Computed values

We ran r2SCAN on a Si dangling bond (two O neighbors and one Si neighbor) near the interface between SiO2 and Si0.75Ge0.25(110) pseudomorphically strained to Si (1.4 Å into the amorphous SiO2 from interface 1, total charge +1, reaction: Si-H → bare Si + H in a nearby bond) (remark: one path at one site in one model; the same calculation in HSE06 missed its lab check) and found that its energy of the transition state relative to the neutral passivated site alone and a hole at the valence edge of Si0.75Ge0.25 is 3.08 eV and its energy of the final state relative to the neutral passivated site alone and a hole at the valence edge of Si0.75Ge0.25 is 2.63 eV.